Simulation summary

compound & case & theory & remark & result \\
\hline
CCH2CH2CO on Ru(0001) & - & rev-vdW-DF2 & - & net QTAIM charge on the adsorbate -0.76 e; adsorption-induced work function shift Δφ for a surface area of 1.02 nm² per adsorbate -0.61 eV; highest unscaled harmonic adsorbate frequency ω_max 2977 cm⁻¹ \\
pyridine adsorbed on α-quartz SiO2(0001) with 9.7 geminal silanols per nm² & non-dissociative adsorption, θ = 0.70 nm⁻² & r2SCAN+rVV10 & - & net atoms-in-molecules (Bader) charge on the adsorbate 0.09 e; adsorption-induced vacuum level shift -0.72 eV \\
Mo(cyclo[CCHCHCHCH])CpCl2 adsorbed on Mo(110) & - & rev-vdW-DF2 & some starts fell apart, so it may be short-lived & net QTAIM charge on the adsorbate -2.33 e; adsorption-induced work function shift Δφ for a surface area of 1.75 nm² per adsorbate -0.65 eV; highest unscaled harmonic adsorbate frequency ω_max 3121 cm⁻¹ \\